{"compound": "Fe2Co", "space_group": "I4/mmm", "system": "Ni substituting for Co, 1 in 9", "method": "r2SCAN", "ΔE_sub [eV]": 0.5}